First-principles data

* Ga2InN3 (Cmc2_1, No. 36), O_N center, 4a (0, 0.19, 0.59): r2SCAN with HSE06 band edges trap level Et − Ev (1+/0) 2.15 eV, donor ionization energy (1+/0) 0.02 eV
* Cu2HgS3SeSn (Cm, No. 8), Al_Sn center: HSE06 acceptor ionization energy (0/1−) 0.05 eV, trap depth Ec − Et (0/1−) 0.57 eV
* CaCu3O12Ti4 (Im-3, No. 204), V_Ti^{0} center, Ti-rich conditions: r²SCAN defect formation energy without geometry optimisation 15.83 eV, variation of the total magnetic moment 2 μ_B
* BiRhSe (P2_13, No. 198), S_Se center, under the most favorable growth conditions for the defect: r2SCAN with HSE06 band edges energy of formation for net charge 0 with the electron chemical potential at the VBM 0.11 eV
* B4Ba2Se13 (P2_1/c, No. 14), Sb_Se center, at (0.04, 0.15, 0.84), Wyckoff 4e, for the growth condition that minimizes the defect's E_f: r2SCAN with HSE06 band edges formation energy for EF in the middle of the band gap 1.52 eV
* AgO5PSn (C2/c, No. 15), F_O center, Wyckoff 4e, x = 0, y = 0.08, z = 0.25: r2SCAN with HSE06 band edges number of unpaired electrons per defect of charge +1 0.00, number of unpaired electrons per defect of charge 0 1, number of unpaired electrons per defect of charge -1 0.00
* Gd2ZnO4 (C2/m), (311) surface, ending in half a plane of Gd2ZnO over half a plane of O, half a plane of O, half a plane of Gd2ZnO and Gd2ZnO, from the bulk band edges: r²SCAN electron affinity 1.80 eV
* Ag2ZnSiSe4 (I-4): r²SCAN V/N 24.1 A^3/atom